Calculated properties

## (110) InNa$_{4}$Br$_{5}$ surface (space group I4/m, #87), 13.5 Å film
r²SCAN results
CBM depth below vacuum: 1.43 eV

## PdN$_{2}$O$_{6}$, 2D sheet
HSE results
CBM depth below vacuum: 4.73 eV

## (001) YLiS$_{2}$ surface (space group I4$_{1}$/amd, #141), 11.0 Å film
r²SCAN results
CBM depth below vacuum: 2.93 eV

## (101) In$_{2}$Ba$_{3}$O$_{4}$S$_{2}$ surface (space group I4/mmm, #139), 12.7 Å film
HISS results
CBM depth below vacuum: 3.54 eV

## Sn$_{3}$S$_{4}$Se$_{2}$ (space group R3, #146), 2D sheet, 3 layers
r²SCAN+D3(BJ) results
remark: doubtful
CBM depth below vacuum: 5.04 eV

## BaAl$_{2}$S$_{4}$ (barium thioaluminate) (space group P4/nbm, #125), (100) face, 3.8 Å film
HISS+SOC results
CBM depth below vacuum: 2.50 eV

## YPSe$_{4}$ (space group P-1, #2), 2D sheet, 2 layers
rVV10 results
CBM depth below vacuum: 4.85 eV

## (0001) corundum-type gallium oxide surface, 6.7 Å film
PBEsol+D3 results
CBM depth below vacuum: 3.90 eV
lab value: Ga2O3 (C2/m): electron affinity = 4 eV

## CuGe2P3 (space group Cc), (010) surface, 17.0 Å film
HSE results
CBM depth below vacuum: 4.74 eV

## (010) YGe$_{2}$NbO$_{6}$ surface (space group Amm2, #38), 6.2 Å film
HSE results
CBM depth below vacuum: 3.01 eV

## CsSrBiBr6 (space group P312), (11-20) surface, 15.3 Å film
HSE results
CBM depth below vacuum: 3.43 eV

## Pb$_{3}$S$_{2}$I$_{2}$, (110)-oriented film, about 12 Å thick (on the ordered crystal's own axes), with Sr for the outermost Pb
r²SCAN results
CBM depth below vacuum: 3.81 eV

## BaV$_{2}$O$_{6}$ (barium metavanadate) (space group C2/m, #12), (010) face, 3.7 Å film
MS0 results
CBM depth below vacuum: 4.07 eV

## (100)-oriented Zn3SSeTe surface (space group Imm2), 4.0 Å thin film
HSE06@PBE results
CBM depth below vacuum: 2.98 eV

## (11-20) ZnRbP surface (space group P-6m2, #187), 8.1 Å film
HSE results
CBM depth below vacuum: 1.79 eV

## SbSe2 (space group C2/m), sheet, 4 layers
rVV10 results
CBM depth below vacuum: 4.34 eV

## (110) GaInAsSb surface (space group P222$_{1}$, #17), 17.3 Å film
HSE12+SOC results
CBM depth below vacuum: 3.96 eV

## BiTeCl (space group P63mc), sheet, 3 layers
DFT-LDA results
remark: doubtful
CBM depth below vacuum: 4.24 eV

## Na5BrI4 (space group I4/mmm), (001) surface, 15.8 Å film
GGA-PBEsol results
CBM depth below vacuum: 2.27 eV

## SnZrSe$_{4}$ (space group Cmc2$_{1}$, #36), 2D sheet, 1 layer
rVV10 results
CBM depth below vacuum: 4.33 eV

## SSb2SeTe, two-dimensional crystal
r²SCAN results
CBM depth below vacuum: 4.53 eV

## SnI$_{2}$O$_{6}$F$_{2}$ (space group P2$_{1}$, #4), 2D sheet, 1 layer
HSE06+D3 results
CBM depth below vacuum: 3.21 eV

## ZrS2 (space group R-3m), sheet, 2 layers
HSE06+D3 results
CBM depth below vacuum: 5.17 eV

## (11-20) BeSrAsH surface (space group P3m1, #156), 9.9 Å film
GGA-PBEsol results
CBM depth below vacuum: 3.08 eV